Simulation summary

r²SCAN run on ordered Cd0.5Hg0.5Te (space group P-4m2) finished: energy of mixing from CdTe and HgTe in the F-43m structure = 5.046 meV/atom